{"compound": "Ba₂Rh₃PdSb₄", "space_group": "P4̄m2, tetragonal", "method": "r²SCAN", "Drude plasma frequency [eV]": 3.87, "rms band velocity at the Fermi level [×10⁵ m/s]": 4.77, "resistivity–mean free path product (ρλ) [×10⁻¹⁶ Ω m²]": 16.7, "minimum plasma frequency [eV]": 2.53, "maximum plasma frequency [eV]": 4.39, "ρ × λ (best axis) [×10⁻¹⁶ Ω m²]": 12.8}
{"compound": "Ag₃PdF₈", "space_group": "R3̄m, rhombohedral", "method": "r²SCAN", "Drude plasma frequency [eV]": 1.26, "rms band velocity at the Fermi level [×10⁵ m/s]": 1.48, "resistivity–mean free path product (ρλ) [×10⁻¹⁶ Ω m²]": 48.3, "minimum plasma frequency [eV]": 1.12, "maximum plasma frequency [eV]": 1.33, "ρ × λ (best axis) [×10⁻¹⁶ Ω m²]": 46.9}
{"compound": "TmNi4Au", "space_group": "F-43m", "method": "r²SCAN", "Drude plasma frequency [eV]": 3.17, "rms band velocity at the Fermi level [×10⁵ m/s]": 2.35, "resistivity–mean free path product (ρλ) [×10⁻¹⁶ Ω m²]": 14.6, "spin polarization P of the electric current [%]": -5}
{"compound": "MgAg₂Sb", "space_group": "I4/mmm, tetragonal", "method": "r²SCAN", "Drude plasma frequency [eV]": 5.76, "rms band velocity at the Fermi level [×10⁵ m/s]": 10.2, "resistivity–mean free path product (ρλ) [×10⁻¹⁶ Ω m²]": 16.1, "minimum plasma frequency [eV]": 4.98, "maximum plasma frequency [eV]": 7.06, "ρ × λ (best axis) [×10⁻¹⁶ Ω m²]": 11.6}
{"compound": "Ti₆Ru₅Ga", "space_group": "Immm, orthorhombic", "method": "r²SCAN", "Drude plasma frequency [eV]": 2.83, "rms band velocity at the Fermi level [×10⁵ m/s]": 3.88, "resistivity–mean free path product (ρλ) [×10⁻¹⁶ Ω m²]": 24.8, "minimum plasma frequency [eV]": 2.33, "maximum plasma frequency [eV]": 3.10, "ρ × λ (best axis) [×10⁻¹⁶ Ω m²]": 21.1}
{"compound": "La2Au5Al3", "space_group": "Ibam", "method": "r²SCAN", "Drude plasma frequency [eV]": 3.12, "rms band velocity at the Fermi level [×10⁵ m/s]": 3.67, "resistivity–mean free path product (ρλ) [×10⁻¹⁶ Ω m²]": 20.4, "minimum plasma frequency [eV]": 2.57, "maximum plasma frequency [eV]": 3.91, "ρ × λ (best axis) [×10⁻¹⁶ Ω m²]": 13.4}
{"compound": "Y₃RhCu₂", "space_group": "P3̄m1, trigonal", "method": "r²SCAN", "Drude plasma frequency [eV]": 5.08, "rms band velocity at the Fermi level [×10⁵ m/s]": 5.43, "resistivity–mean free path product (ρλ) [×10⁻¹⁶ Ω m²]": 10.9, "minimum plasma frequency [eV]": 4.93, "maximum plasma frequency [eV]": 5.16, "ρ × λ (best axis) [×10⁻¹⁶ Ω m²]": 10.7}
{"compound": "CrTeS₄", "space_group": "P2/m, monoclinic", "method": "r²SCAN+rVV10", "Drude plasma frequency [eV]": 0.33, "rms band velocity at the Fermi level [×10⁵ m/s]": 1.22, "resistivity–mean free path product (ρλ) [×10⁻¹⁶ Ω m²]": 705, "minimum plasma frequency [eV]": 0.11, "maximum plasma frequency [eV]": 0.47, "ρ × λ (best axis) [×10⁻¹⁶ Ω m²]": 378}
{"compound": "La₂Ni₂ZnGa₃", "space_group": "Cmmm, orthorhombic", "method": "r²SCAN", "Drude plasma frequency [eV]": 3.64, "rms band velocity at the Fermi level [×10⁵ m/s]": 3.81, "resistivity–mean free path product (ρλ) [×10⁻¹⁶ Ω m²]": 15.2, "minimum plasma frequency [eV]": 2.82, "maximum plasma frequency [eV]": 4.29, "ρ × λ (best axis) [×10⁻¹⁶ Ω m²]": 11.1}
{"compound": "NiRh₄Zn", "space_group": "C2/m, monoclinic", "method": "r²SCAN", "Drude plasma frequency [eV]": 4.33, "rms band velocity at the Fermi level [×10⁵ m/s]": 2.71, "resistivity–mean free path product (ρλ) [×10⁻¹⁶ Ω m²]": 8.40, "minimum plasma frequency [eV]": 3.50, "maximum plasma frequency [eV]": 5.25, "ρ × λ (best axis) [×10⁻¹⁶ Ω m²]": 6.18}
{"compound": "Rh₅Pt₆Cu", "space_group": "Immm, orthorhombic", "method": "r²SCAN", "Drude plasma frequency [eV]": 4.61, "rms band velocity at the Fermi level [×10⁵ m/s]": 3.03, "resistivity–mean free path product (ρλ) [×10⁻¹⁶ Ω m²]": 8.12, "minimum plasma frequency [eV]": 4.29, "maximum plasma frequency [eV]": 4.92, "ρ × λ (best axis) [×10⁻¹⁶ Ω m²]": 7.11}
{"compound": "ordered Mg₀.₅Zn₂.₅Au", "space_group": "Immm, orthorhombic", "method": "r²SCAN", "Drude plasma frequency [eV]": 7.26, "rms band velocity at the Fermi level [×10⁵ m/s]": 11.2, "resistivity–mean free path product (ρλ) [×10⁻¹⁶ Ω m²]": 11.0, "minimum plasma frequency [eV]": 7.06, "maximum plasma frequency [eV]": 7.55, "ρ × λ (best axis) [×10⁻¹⁶ Ω m²]": 10.2}
{"compound": "Pd₁₂Al₃Sb", "space_group": "P4/mmm, tetragonal", "method": "r²SCAN", "Drude plasma frequency [eV]": 3.53, "rms band velocity at the Fermi level [×10⁵ m/s]": 3.26, "resistivity–mean free path product (ρλ) [×10⁻¹⁶ Ω m²]": 15.7, "minimum plasma frequency [eV]": 3.08, "maximum plasma frequency [eV]": 3.73, "ρ × λ (best axis) [×10⁻¹⁶ Ω m²]": 14.5}
{"compound": "CaTa₂Rh₃", "space_group": "P4/mmm, tetragonal", "method": "r²SCAN", "Drude plasma frequency [eV]": 3.60, "rms band velocity at the Fermi level [×10⁵ m/s]": 3.24, "resistivity–mean free path product (ρλ) [×10⁻¹⁶ Ω m²]": 13.4, "minimum plasma frequency [eV]": 1.66, "maximum plasma frequency [eV]": 4.25, "ρ × λ (best axis) [×10⁻¹⁶ Ω m²]": 9.75}
{"compound": "Ag2BiS3", "space_group": "P-1", "method": "r²SCAN", "Drude plasma frequency [eV]": 2.43, "rms band velocity at the Fermi level [×10⁵ m/s]": 3.45, "resistivity–mean free path product (ρλ) [×10⁻¹⁶ Ω m²]": 30.9, "minimum plasma frequency [eV]": 1.48, "maximum plasma frequency [eV]": 3.41, "ρ × λ (best axis) [×10⁻¹⁶ Ω m²]": 16.8}
{"compound": "Rh₄PdPt₄", "space_group": "I4/mmm, tetragonal", "method": "r²SCAN", "Drude plasma frequency [eV]": 6.08, "rms band velocity at the Fermi level [×10⁵ m/s]": 4.03, "resistivity–mean free path product (ρλ) [×10⁻¹⁶ Ω m²]": 6.48, "minimum plasma frequency [eV]": 5.96, "maximum plasma frequency [eV]": 6.31, "ρ × λ (best axis) [×10⁻¹⁶ Ω m²]": 6.03}